DFT-PBE gives InN (indium mononitride) (+2.4% biaxial strain in (0001), no Poisson relaxation) a lowest zone-centre optic mode frequency (negative when imaginary) of 86.90 cm-1.
DFT-PBE predicts that ordered ZnS0.75Se0.25 (P3m1) has a lowest zone-centre optic mode frequency (negative when imaginary) of 45.51 cm-1.
MACE-MPA-0 (machine-learned potential) predicts that Zn2GaIn3O8 (R-3m) has a lowest zone-centre optic mode frequency (negative when imaginary) of 75.78 cm-1.
PET-OMAD-S (machine-learned potential) gives NbTiWSi6 (P2) a lowest zone-centre optic mode frequency (negative when imaginary) of 139.8 cm-1.